outward migration of fluorine at the Co/Si-terminated (110) surface of CoSi$_2$ (fluorine at 1.2 atoms per nm², moving from its lowest energy minimum at depths of 2.15 to 4.3 Å to its lowest at depths up to 2.15 Å) was studied in r²SCAN+rVV10 on rescaled rev-vdW-DF2 geometries (remark: not checked against measurements; not the effective barrier, as the route passes a lower minimum that would trap the atom), where its E$_{TS}$ − E$_{IS}$ without zero-point energy equals 0.73 eV.